Calculated properties

GGA-PBEsol predicts that CoNiCu [No. 44] has a cell volume per atom of 11 Å³ per atom.

LAK gives ZnAl2GeO6 [P-6m2] an average DOS within approximately ±0.2 eV of the Fermi level of 0.069 states/eV per atom.

r²SCAN predicts that Sr₂HgB₂O₆ [No. 166] (-3% biaxial strain in the (0001) plane, other dimensions held) (remark: doubtful) has a harmonic mean of the directional hole effective masses of 1.259 mₑ.

MACE-MPA-0 (machine-learned potential) predicts that InS [No. 225] has a polycrystalline shear modulus in the Voigt-Reuss-Hill approximation of 17.56 GPa, an E_Hill of 47.44 GPa, an elastic stiffness constant C11 of 91.16 GPa, an elastic stiffness constant C12 of 33.81 GPa and an elastic stiffness constant C44 of 12.51 GPa.

GGA-PBE predicts that WTaCo6 [P-6m2] has a cell volume per atom of 12 Å³ per atom.

GGA-PBEsol predicts that LiNbO₃ [No. 14] (-0.75% uniaxial strain along [100]) has an E(ε) − E(0) of 0.127 meV/atom and a uniaxial stress (tension positive) of -0.440 GPa.

GGA-PBEsol predicts that HfZrO₄ [No. 115] (-0.8% uniaxial strain along [110]) has an E(ε) − E(0) of 1.071 meV/atom and a uniaxial stress (tension positive) of -3.600 GPa.

PET-OMat-S (machine-learned potential) gives Ti₂PN [No. 123] a compression modulus of 182 GPa.

LDA gives MgGeN₂ [No. 156] a lowest ω_opt(Γ) (< 0 if imaginary) of 149.1 cm-1.

Stillinger-Weber (force field) predicts that Zn2STe [P63mc] (P3m1 order with 50% unlike pairs) has a cell volume per atom of 24 Å³ per atom.

WC gives ErP [No. 225] (remark: not the ground state; doubtful: the run may have ended in a false, metastable or unconverged electronic or spin state) an average DOS within approximately ±0.2 eV of the Fermi level of 8.386 states/eV per atom, a ⟨v_F⟩ of 0.353 10⁵ m/s and a degree of spin polarisation around E_F of -95.92 %.

GGA-PBEsol predicts that CsRbPtI6 [F-43m] (-0.8% biaxial strain in the (111) plane) has a calculated lowest direct band-gap energy E_dir of 0.302 eV.

GGA-PBE predicts that Ag₂CuSn [No. 11] (-2.4% biaxial strain in the (001) plane) (remark: doubtful) has an E(ε) − E(0) of 3.964 meV/atom.

rev-vdW-DF2 predicts that NbNBr [No. 156] has an E_f of -0.8 eV/atom.

EAM (force field) gives Co₃Pt₂Ni₃ [No. 115] (-1% biaxial strain in the (001) plane) a cell volume per atom of 12 Å³ per atom.

LDA predicts that Zn₅S₃SeTe [No. 160] (-1.2% biaxial strain in the (0001) plane) has a cell volume per atom of 21 Å³ per atom.